DFT results

* AlZnLaGe2 (space group P3m1): r2SCAN meta-GGA reflection dip wavelength λ_dip 650 nm, reflectivity at the bottom of the spectral dip 46 %
* Pt2HfSc3 (space group Pmc21): r2SCAN meta-GGA absorptive part of the interband relative permittivity at 0.5 eV 50, absorptive part of the interband relative permittivity at 0.75 eV 34, absorptive part of the interband relative permittivity at 1 eV 22, absorptive part of the interband relative permittivity at 1.25 eV 19, absorptive part of the interband relative permittivity at 1.5 eV 20, absorptive part of the interband relative permittivity at 2 eV 19